Calculated properties

We ran PBEsol on HSE06 geometries on interstitial O in α-Al2O3 in R-3c (charge +1, spin 1/2, about C1 symmetry, nucleus: Al with 6 O at 1.81 to 1.98 Å, 2.44 Å from the atom with the most spin) (remark: the isotropic part lacks core polarization) and found that its ²⁷Al isotropic hyperfine coupling constant is 6.58 MHz and its ²⁷Al dipolar hyperfine coupling b (A∥ = a_iso + 2b) is 1.55 MHz.